When a neutral Ga-on-Y antisite in Ga3YN4 (P-43m) (32-atom cell) is calculated with PBE0@PBE, the computed widest band gap in the vicinity of the Fermi level is 3.161 eV and the computed E_LUMO − E_HOMO is 3.161 eV.
We ran LAK on Al substituting for Ge (next to 2 S and 1 Se) in a sheet of Ge2SSe (25% Al) (remark: doubtful) and found that its net spin magnetisation per cell is 1 μB.
When TaMo (R-3m) is calculated with optB86b-vdW, the density of electronic states g(E) within roughly 0.4 eV on either side of the Fermi level is 0.775 states/eV per atom.
We ran DFT (PBEsol) on a (001)-oriented CrB-type CaSi surface (Cmcm) (11.7 Å film) (remark: doubtful) and found that its density of electronic states g(E) within roughly 0.2 eV on either side of the Fermi level is 0.234 states/eV per atom.